{"formula": "PtSi", "sg": "P63mc", "xc": "revPBE", "remark": "doubtful: it includes the strain energy of another functional's geometry", "structural energy difference relative to the Pnma form [meV per atom]": 249.8}